Computed values

With r2SCAN+rVV10, we obtain for an orthorhombic Cu2GeTe3(010)/tetragonal Pb2ZrTiO6(100) [perovskite (110)] stack a shortest interfacial contact distance of 2.90 angstrom and an interfacial dipole of 0.60 eV.

Calculations on a hexagonal CuS(0001)/scheelite-type CaWO4(112) stack with r2SCAN+rVV10 yield a shortest interfacial contact distance of 2.18 angstrom and an interfacial dipole of 0.76 eV.

With r2SCAN+rVV10, we obtain for a hexagonal Pd2Ge(10-10)/cubic RuSi(100) stack a shortest interfacial contact distance of 2.37 angstrom and an interfacial dipole of 0.18 eV.

Calculations on a SiO2(001) (P41212)/cubic PbTe(100) stack with r2SCAN+rVV10 yield a shortest interfacial contact distance of 3.43 angstrom.

With r2SCAN+rVV10, we obtain for Fd-3m MgAl2O4(100) on Fm-3m SrO(100) a shortest interfacial contact distance of 1.94 angstrom.

Calculations on a hexagonal MoS2(0001)/orthorhombic Si2N2O(100) stack with r2SCAN+rVV10 yield a shortest interfacial contact distance of 3.00 angstrom and an interfacial dipole of 0.04 eV.

With r2SCAN+rVV10, we obtain for a cubic perovskite SrMnO3(100)/tetragonal Ga2AsP(001) [zincblende (100)] stack a shortest interfacial contact distance of 1.59 angstrom.

With r2SCAN+rVV10, we obtain for a hexagonal CuS(0001)/tetragonal AlInP2(112) [zincblende (110)] stack a shortest interfacial contact distance of 2.17 angstrom and an interfacial dipole of 1.01 eV.

With r2SCAN+rVV10, we obtain for a MgCu2-type ScNi2(110)/trigonal BeF2(10-10) stack a shortest interfacial contact distance of 2.04 angstrom and an interfacial dipole of 0.04 eV.

Calculations on a rhombohedral IrF3(01-12)/trigonal SiO2(10-10) stack with r2SCAN+rVV10 yield a shortest interfacial contact distance of 1.67 angstrom.

Calculations on a hexagonal MoC(11-20)/trigonal SiO2(10-10) stack with r2SCAN+rVV10 yield a shortest interfacial contact distance of 1.84 angstrom.

With r2SCAN+rVV10, we obtain for a cubic SrZrO3(100)/orthorhombic As2O5(100) stack a shortest interfacial contact distance of 2.03 angstrom.

With r2SCAN+rVV10, we obtain for a zinc-blende BN(100)/cubic RuS2(100) stack a shortest interfacial contact distance of 1.85 angstrom.

With r2SCAN+rVV10, we obtain for an orthorhombic CuTe(001)/SiO2(110) (I-42d) stack a shortest interfacial contact distance of 3.24 angstrom and an interfacial dipole of 0.08 eV.

Calculations on Pm-3m FeNi3(100) on I41md NbP(001) with r2SCAN+rVV10 (remark: the work of separation and contact potential missed their lab checks) yield a shortest interfacial contact distance of 2.23 angstrom and a ΔΦ (FeNi3 relative to NbP) of 0.40 eV.

With r2SCAN+rVV10, we obtain for a cubic ZnAl2O4(111)/trigonal GeO2(10-10) stack a shortest interfacial contact distance of 1.80 angstrom.

With r2SCAN+rVV10, we obtain for a cubic Ca(110)/trigonal GeO2(10-10) stack a shortest interfacial contact distance of 2.21 angstrom and an interfacial dipole of -1.40 eV.

With r2SCAN+rVV10, we obtain for a C49 ZrSi2(010)/monoclinic NbSe3(001) stack a shortest interfacial contact distance of 2.55 angstrom.

Calculations on a hexagonal AuSn(10-11)/SiO2(001) (P41212) stack with r2SCAN+rVV10 yield a shortest interfacial contact distance of 2.74 angstrom and an interfacial dipole of 0.32 eV.

With r2SCAN+rVV10, we obtain for an orthorhombic PtSi(100)/SiC(111)B (F-43m) stack a shortest interfacial contact distance of 1.86 angstrom and an interfacial dipole of 0.54 eV.

With r2SCAN+rVV10, we obtain for a tetragonal TaP(001)/cubic SrO(100) stack a shortest interfacial contact distance of 3.12 angstrom and an interfacial dipole of 1.04 eV.

With r2SCAN+rVV10, we obtain for a ζ-Fe2N-type W2C(010)/orthorhombic YAlO3(110) stack a shortest interfacial contact distance of 2.01 angstrom and an interfacial dipole of 1.54 eV.

With r2SCAN+rVV10, we obtain for a hexagonal BaAg5(11-21)/trigonal GeO2(10-10) stack a shortest interfacial contact distance of 2.29 angstrom and an interfacial dipole of -2.05 eV.

With r2SCAN+rVV10, we obtain for a trigonal SiO2(10-10)/rhombohedral La4Ti3O12(0001) stack a shortest interfacial contact distance of 1.63 angstrom.